Computed values

crystal & system & method & remark & q_Bader(attacked Ti) [e] & atoms-in-molecules (AIM) net charge of the leaving oxygen [e] \\
\hline
SrTiO3 in non-crystalline form & reaction Ti-O + H2 → Ti-H + H-O of one molecule with one Ti-O bond, at one 1.79 Å bond picked for a low transition state, with the attacked Ti bonded to 5 O, and the leaving O to 1 Ti and 3 Sr at angles of 108°, 119° and 131° to the bond, before the molecule comes & r2SCAN+rVV10 & a learned potential made the glass & 2.20 & -1.27 \\